Simulation summary

With PET-OMat-S (machine-learned potential), we obtain for Zn3RhSc2 (R-3m) a lowest zone-center optical phonon frequency (negative if imaginary) of 63.68 cm-1.
Calculations on ZnPbMg2Se4 (I-42m) with DFT-LDA yield a lowest zone-center optical phonon frequency (negative if imaginary) of 45.23 cm-1.
With DFT (PBEsol), we obtain for AgLuFr2Br6 (Fm-3m) (-0.75% axial strain in the [110] direction) a lowest zone-center optical phonon frequency (negative if imaginary) of 18.92 cm-1, an average high-frequency dielectric constant of 3.930 and a long-wavelength index of refraction (isotropic average) of 1.982.
With PET-OMat-S (machine-learned potential), we obtain for In2ScN3 (Imm2) a lowest zone-center optical phonon frequency (negative if imaginary) of 106.3 cm-1.
With r2SCAN meta-GGA, we obtain for Ga3Al3InP4Sb3 (Cm) a lowest zone-center optical phonon frequency (negative if imaginary) of 39.90 cm-1.
Calculations on Rh2TiGe2 (I4/mmm) (biaxially strained by +2% in the (001) plane) with PET-OMat-S (machine-learned potential) yield a lowest zone-center optical phonon frequency (negative if imaginary) of 23.76 cm-1.
With PET-OMat-S (machine-learned potential), we obtain for CuNaF6 (R-3m) (at 1.5 GPa) a lowest zone-center optical phonon frequency (negative if imaginary) of 53.79 cm-1.
Calculations on Zn2HgCdTe4 (R3m) with Stillinger-Weber (force field) yield a lowest zone-center optical phonon frequency (negative if imaginary) of 30.80 cm-1.
Calculations on AlCo3Zr2 (R-3m) with HSE06 hybrid DFT yield a lowest zone-center optical phonon frequency (negative if imaginary) of 95.01 cm-1.
Calculations on PdAuAgIn (P42/mmc) with SevenNet-0 (machine-learned potential) yield a lowest zone-center optical phonon frequency (negative if imaginary) of 48.72 cm-1.
Calculations on Mo3Nb5 (P4/mmm) (at 1.5 GPa) with PET-OMat-S (machine-learned potential) yield a lowest zone-center optical phonon frequency (negative if imaginary) of 49.69 cm-1.
With r²SCAN+D3(BJ), we obtain for AsCl2Br (P1) (at 4 GPa) a lowest zone-center optical phonon frequency (negative if imaginary) of 71.30 cm-1.